First-principles data

Ru(0001) (clean surface), C atom (bonded to 2 H, N and C; one of 4 alike) of intact adsorbed SiH2(NEt2)2, adsorbed at a surface density of 0.63 × 10¹⁴ per cm² by PBEsol ΔSCF on r2SCAN+rVV10 geometries (remark: its lab check passed, but had no case like this; at best metastable, as a reacted form is lower) → core-level C 1s binding energy (from the Fermi level, calibrated to one measured line) 285.06 eV
amorphous SiO$_{2}$ surface with F at an areal density of 4.1 atoms/nm², C atom (bonded to 2 H and 2 C) of intact adsorbed (3-aminopropyl)triethoxysilane, adsorbed at a surface density of 0.69 × 10¹⁴ per cm² by PBEsol ΔSCF on r2SCAN+rVV10 geometries (remark: its lab check passed, but had no case like this; one small patch, and a learned potential made the glass; the surface is metastable, as it has a lower form) → core-level C 1s binding energy (from the vacuum level of the adsorbate-free surface, calibrated to one measured line) 290.69 eV
amorphous HfO$_{2}$ with 6.7 OH groups/nm², C atom (in C6H16HfN2; bonded to 2 H, N and C; one of 2 alike) of the adsorbed product of the step O-H* + O-Hf(NEtMe)3* → (O)2Hf(NEtMe)2* + HNEtMe (earlier: Hf(NEtMe)4 binds at O-H and loses NEtMe as HNEtMe), adsorbed at a surface density of 0.84 × 10¹⁴ per cm² by HSE06 ΔSCF on r2SCAN+rVV10 geometries (remark: its lab check passed, but had no case like this; one small patch, and a learned potential made the glass; the product may have lower forms) → core-level C 1s binding energy (from the vacuum level of the adsorbate-free surface, calibrated to one measured line) 290.15 eV
pristine monoclinic ZrO$_{2}$($\bar{1}$11), C atom (bonded to H, C and 2 Co) of intact adsorbed dicobalt hexacarbonyl tert-butylacetylene, adsorbed at a surface density of 0.75 × 10¹⁴ per cm² by HSE06 ΔSCF on r2SCAN+rVV10 geometries (remark: its lab check passed, but had no case like this; at best metastable, as a reacted form is lower; less sure, as electrons probably drifted into a level that the hole pulls down) → core-level C 1s binding energy (from the vacuum level of the adsorbate-free surface, calibrated to one measured line) 288.69 eV
hydroxylated alpha-phase Al$_{2}$O$_{3}$ (0001) with 15.3 × 10¹⁴ bridging OH groups per cm², C atom (in a molecule with no bond to the surface; bonded to 3 H and C; one of 2 alike) of intact adsorbed 3-hexyne, adsorbed at a surface density of 0.73 × 10¹⁴ per cm² by PBEsol ΔSCF on r2SCAN+rVV10 geometries → core-level C 1s binding energy (from the vacuum level of the adsorbate-free surface, calibrated to one measured line) 289.61 eV